According to DFT-PBEsol, tetragonal tungsten phosphide (WP) (space group No. 109) has a logarithmic average phonon frequency ω_log of 19.1 meV, a London magnetic penetration depth of the defect-free crystal of 49 nm, a clean-limit coherence length of 116 nm, a superconducting gap anisotropy on the Fermi surface of 90 % and a λ_ep⟨(ħω)²⟩ of 425 meV².
According to DFT-PBEsol, cubic CuZnSb (space group No. 216) has a logarithmic average phonon frequency ω_log of 9.3 meV, a London magnetic penetration depth of the defect-free crystal of 38 nm, a clean-limit coherence length of 3687 nm and a λ_ep⟨(ħω)²⟩ of 64 meV².
At the DFT-PBEsol level, tetragonal ThAu2Si2 (space group No. 139) shows a logarithmic average phonon frequency ω_log of 9.6 meV, a London magnetic penetration depth of the defect-free crystal of 56 nm, a clean-limit coherence length of 2350 nm and a λ_ep⟨(ħω)²⟩ of 123 meV².
According to DFT-PBEsol, orthorhombic CaLaRh2P2 (space group No. 44) has a logarithmic average phonon frequency ω_log of 10.8 meV, a London magnetic penetration depth of the defect-free crystal of 89 nm, a clean-limit coherence length of 32 nm, a superconducting gap anisotropy on the Fermi surface of 24 % and a λ_ep⟨(ħω)²⟩ of 253 meV².
According to DFT-PBEsol, TiAl3-type Pd3Tl has a logarithmic average phonon frequency ω_log of 12.3 meV and a λ_ep⟨(ħω)²⟩ of 25 meV².
According to DFT-PBEsol, tetragonal Nb5W (space group No. 123) has a logarithmic average phonon frequency ω_log of 14.1 meV, a London magnetic penetration depth of the defect-free crystal of 35 nm, a clean-limit coherence length of 48 nm, a superconducting gap anisotropy on the Fermi surface of 32 % and a λ_ep⟨(ħω)²⟩ of 291 meV².
According to DFT-PBEsol, tetragonal TiPt8 (space group No. 139) has a logarithmic average phonon frequency ω_log of 13.4 meV and a λ_ep⟨(ħω)²⟩ of 70 meV².
According to DFT-PBEsol, tetragonal Zr2NbCuZn2 (space group No. 123) has a logarithmic average phonon frequency ω_log of 13.3 meV, a London magnetic penetration depth of the defect-free crystal of 51 nm, a clean-limit coherence length of 150 nm, a superconducting gap anisotropy on the Fermi surface of 44 % and a λ_ep⟨(ħω)²⟩ of 163 meV².
At the DFT-PBEsol level, rock-salt lanthanum monotelluride (space group No. 225) shows a logarithmic average phonon frequency ω_log of 8.5 meV, a London magnetic penetration depth of the defect-free crystal of 47 nm, a clean-limit coherence length of 2985 nm, a λ_ep⟨(ħω)²⟩ of 49 meV² and a depairing current density J_d of the defect-free crystal of 2 MA/cm².
At the DFT-PBEsol level, orthorhombic Nb4W (space group No. 69) shows a logarithmic average phonon frequency ω_log of 14.5 meV, a London magnetic penetration depth of the defect-free crystal of 34 nm, a clean-limit coherence length of 57 nm, a superconducting gap anisotropy on the Fermi surface of 43 % and a λ_ep⟨(ħω)²⟩ of 283 meV².
At the DFT-PBEsol level, cubic NaInPb6 (space group No. 225) shows a logarithmic average phonon frequency ω_log of 5.7 meV, a London magnetic penetration depth of the defect-free crystal of 46 nm, a clean-limit coherence length of 222 nm, a superconducting gap anisotropy on the Fermi surface of 33 % and a λ_ep⟨(ħω)²⟩ of 38 meV².
According to DFT-PBEsol, trigonal LaTh2 (space group No. 164) has a logarithmic average phonon frequency ω_log of 8.1 meV, a London magnetic penetration depth of the defect-free crystal of 44 nm, a clean-limit coherence length of 55 nm, a superconducting gap anisotropy on the Fermi surface of 37 % and a λ_ep⟨(ħω)²⟩ of 80 meV².
At the DFT-PBEsol level, hexagonal Ti3C2N (space group No. 194) shows a logarithmic average phonon frequency ω_log of 47.5 meV, a London magnetic penetration depth of the defect-free crystal of 59 nm, a clean-limit coherence length of 774 nm and a λ_ep⟨(ħω)²⟩ of 1187 meV².
At the DFT-PBEsol level, La5ThIn2 (space group I4/mmm) shows a logarithmic average phonon frequency ω_log of 7.1 meV, a London magnetic penetration depth of the defect-free crystal of 84 nm, a clean-limit coherence length of 14 nm, a superconducting gap anisotropy on the Fermi surface of 24 %, a λ_ep⟨(ħω)²⟩ of 99 meV² and a depairing current density J_d of the defect-free crystal of 100 MA/cm².
At the DFT-PBEsol level, trigonal Nb4C3S (space group No. 156) shows a logarithmic average phonon frequency ω_log of 26.7 meV, a London magnetic penetration depth of the defect-free crystal of 56 nm, a clean-limit coherence length of 71 nm, a superconducting gap anisotropy on the Fermi surface of 38 % and a λ_ep⟨(ħω)²⟩ of 841 meV².
At the DFT-PBEsol level, LiAu3 (space group Pm-3m) shows a logarithmic average phonon frequency ω_log of 8.6 meV and a λ_ep⟨(ħω)²⟩ of 49 meV².
At the DFT-PBEsol level, Lu2RhIr (space group Fm-3m) shows a logarithmic average phonon frequency ω_log of 11.9 meV and a λ_ep⟨(ħω)²⟩ of 13 meV².
At the DFT-PBEsol level, tetragonal Y3ScS2 (space group No. 99) shows a logarithmic average phonon frequency ω_log of 12.6 meV, a London magnetic penetration depth of the defect-free crystal of 88 nm, a clean-limit coherence length of 1935 nm and a λ_ep⟨(ħω)²⟩ of 102 meV².
At the DFT-PBEsol level, hexagonal Ho2CBi (space group No. 194) shows a logarithmic average phonon frequency ω_log of 5.5 meV, a London magnetic penetration depth of the defect-free crystal of 59 nm, a clean-limit coherence length of 1184 nm, a superconducting gap anisotropy on the Fermi surface of 206 % and a λ_ep⟨(ħω)²⟩ of 89 meV².
At the DFT-PBEsol level, rhombohedral LuThS2 (space group No. 166) shows a logarithmic average phonon frequency ω_log of 13.5 meV and a λ_ep⟨(ħω)²⟩ of 115 meV².
At the DFT-PBEsol level, LiHg5 (space group P-62m) shows a logarithmic average phonon frequency ω_log of 3.5 meV, a London magnetic penetration depth of the defect-free crystal of 54 nm, a clean-limit coherence length of 235 nm, a superconducting gap anisotropy on the Fermi surface of 33 % and a λ_ep⟨(ħω)²⟩ of 39 meV².
At the DFT-PBEsol level, tetragonal Ti2TaRe (space group No. 139) shows a logarithmic average phonon frequency ω_log of 19.1 meV, a London magnetic penetration depth of the defect-free crystal of 51 nm, a clean-limit coherence length of 37 nm, a superconducting gap anisotropy on the Fermi surface of 32 % and a λ_ep⟨(ħω)²⟩ of 359 meV².
According to DFT-PBEsol, tetragonal BaPtSi3 (space group No. 107) has a logarithmic average phonon frequency ω_log of 21.8 meV, a London magnetic penetration depth of the defect-free crystal of 52 nm, a clean-limit coherence length of 613 nm, a superconducting gap anisotropy on the Fermi surface of 48 % and a λ_ep⟨(ħω)²⟩ of 332 meV².
According to DFT-PBEsol, ScBeZn (space group Imma) has a logarithmic average phonon frequency ω_log of 21.6 meV, a London magnetic penetration depth of the defect-free crystal of 61 nm, a clean-limit coherence length of 181 nm, a superconducting gap anisotropy on the Fermi surface of 58 % and a λ_ep⟨(ħω)²⟩ of 364 meV².